r²SCAN+rVV10 run on CoCp(CO)2 adsorbed on fluorinated rutile SnO2(110), with 4.7 terminal F and 4.7 bridging F per nm², intact molecule, surface coverage 0.78 nm^-2 (remark: the gap nearly closes, so it's sensitive to the cell and method) finished: shortest bond from adsorbate Co to surface F = 2.21 Å, largest change in Co-C bond length on adsorption = 0.075 Å, maximum change in C–C bond length upon adsorption = -0.028 Å, largest change in C-O bond length on adsorption = -0.017 Å